CoWP (#62) by DFT-PBE → largest spin moment on one atom 0.000 μB